HfTaSe4, two-dimensional structure / PBEsol / DOS within ~0.2 eV of E_F 0.370 states/eV per atom
HfZrNbN3 [P3m1], +2.4% biaxial strain in the (0001) plane / LAK / DOS within ~0.2 eV of E_F 0.326 states/eV per atom